DFT results

An indium-on-tin substitution in tetragonal rutile SnO2 (charge +1, spin 1, about C2v symmetry, nucleus: Sn with 6 O at 2.06 to 2.07 Å, 3.73 Å from the atom with the most spin, mean of 2 alike) was studied in DD-PBE0 on HSE06 geometries (remark: the isotropic part lacks core polarization), where its Fermi contact term of the ¹¹⁹Sn hyperfine interaction equals 5.68 MHz and its axial component b of the tin-119 hyperfine tensor (A∥ = A_iso + 2b) equals -0.24 MHz.